According to r²SCAN, TiTaMoRh [F-43m, cubic] has an average Bader volume of Ti of 9.6 Å³, an average Bader volume of Ta of 14.7 Å³, an average Bader volume of Mo of 18.3 Å³ and an average Bader volume of Rh of 19.8 Å³.

At the r²SCAN level, LaAgGa₂ [Pnma, orthorhombic] shows an interband part of Im ε(ω) at a photon energy of 3 eV of 16 and an interband part of Im ε(ω) at a photon energy of 5 eV of 6.6.

According to r²SCAN, BaRhTaO₆ [P312, trigonal] has a magnetization M of 0.00 μB per atom.

According to r²SCAN+rVV10 shifted to the HSE06 gap, Cs₂LiNpBr₆ [Fm-3m, cubic] has a long-wavelength refractive index of 1.76, a high-frequency dielectric constant ε∞ of 3.09, a n(589 nm) of 1.79, a νd of 37, a direct absorption edge (α = 1 μm⁻¹) of 4.63 eV and a calculated absorption onset relative to the band gap of 0.94 eV.